orthorhombic NaHSe in #31
functional: PBEsol
energy of formation: -0.6 eV per atom
experiment: NaHSe (II, R-3m): formation enthalpy -27.8 kcal/mol, or -0.402 eV/atom

monoclinic SrY₂Se₄ in #10
functional: HSE06
calculated band gap: 2.0 eV